Compound, Space group, Method, Remark, Energy of mixing from NbWO4 and TaWO4 in the P-421m structure [meV/atom]
TaNbW2O8, Cmm2, LAK, doubtful: it includes the strain energy of another functional's geometry, -4.255